Q: What does HISS give for the Cl_O defect in a-In-Ga-Zn-O with a cation ratio of In:Ga:Zn = 5:1:6 (at an O site originally bonded to Ga at 1.82 Å, In at 2.13 Å, In at 2.19 Å) (remark: a learned potential made the glass; not checked against measurements; one site in one model)?
A: The Fermi level, counted upwards from the conduction band minimum, at which the ion takes two electrons and parts into a neutral O vacancy and a distant ion (charge +1) is 0.54 eV.

Q: What does HISS give for one F atom replacing one O atom in a-InGaZnO4 at a reduced density of 5.24 g/cm³ (at an O site originally bonded to Ga at 1.82 Å, Ga at 1.89 Å, Zn at 2.03 Å) (remark: a learned potential made the glass; not checked against measurements; one site in one model)?
A: The Fermi level, counted upwards from the conduction band minimum, at which the ion takes two electrons and parts into a neutral O vacancy and a distant ion (charge +1) is 0.60 eV.

Q: What does HISS give for a substitutional fluorine impurity (F_O) in an amorphous oxide of Ga and Zn in the atomic ratio 2:1 (at an O site originally bonded to Ga at 1.85 Å, Ga at 2.03 Å, Zn at 2.12 Å, Zn at 2.15 Å) (remark: a learned potential made the glass; not checked against measurements; one site in one model)?
A: The Fermi level, counted upwards from the conduction band minimum, at which the ion takes two electrons and parts into a neutral O vacancy and a distant ion (charge +1) is 0.06 eV.

Q: What does HSE06 hybrid DFT give for a substitutional fluorine impurity (F_O) in an amorphous oxide of In and Ga in the atomic ratio 1:5 (at an O site originally bonded to Ga at 1.84 Å, Ga at 1.87 Å, In at 2.09 Å) (remark: a learned potential made the glass; not checked against measurements; one site in one model; includes a lasting rearrangement of the glass)?
A: The Fermi level, counted upwards from the conduction band minimum, at which the ion takes two electrons and parts into a neutral O vacancy and a distant ion (charge +1) is 0.59 eV.

Q: What does HSE06 hybrid DFT give for the F_O defect in a-In-Ga-Zn-O with a cation ratio of In:Ga:Zn = 4:2:3 (at an O site originally bonded to Zn at 2.08 Å, In at 2.11 Å, In at 2.18 Å, In at 2.21 Å) (remark: a learned potential made the glass; not checked against measurements; one site in one model)?
A: The Fermi level, counted upwards from the conduction band minimum, at which the ion takes two electrons and parts into a neutral O vacancy and a distant ion (charge +1) is 0.62 eV.

Task: estimate the HSE06 (relaxed in HSE06) result for the F_O defect in a-In-Ga-Zn-O with a cation ratio of In:Ga:Zn = 3:1:1 (at an O site originally bonded to Zn at 2.07 Å, In at 2.12 Å, In at 2.16 Å, In at 2.22 Å) (remark: a learned potential made the glass; not checked against measurements; one site in one model).
Answer: Fermi level, counted upwards from the conduction band minimum, at which the ion takes two electrons and parts into a neutral O vacancy and a distant ion (charge +1) 0.64 eV

Task: estimate the HSE06 (relaxed in HSE06) result for a substitutional chlorine impurity (Cl_O) in an amorphous oxide of In and Ga in the atomic ratio 1:1 (at an O site originally bonded to Ga at 1.84 Å, Ga at 1.86 Å, In at 2.08 Å) (remark: a learned potential made the glass; not checked against measurements; one site in one model; a lower form exists; includes a lasting rearrangement of the glass).
Answer: Fermi level, counted upwards from the conduction band minimum, at which the ion takes two electrons and parts into a neutral O vacancy and a distant ion (charge +1) 0.44 eV

Task: estimate the DD-PBE0 result for F on O's site in amorphous In-Ga-Zn oxide (In:Ga:Zn = 4:1:1) (at an O site originally bonded to Ga at 1.85 Å, Ga at 1.87 Å, In at 2.13 Å) (remark: a learned potential made the glass; not checked against measurements; one site in one model).
Answer: Fermi level, counted upwards from the conduction band minimum, at which the ion takes two electrons and parts into a neutral O vacancy and a distant ion (charge +1) 0.56 eV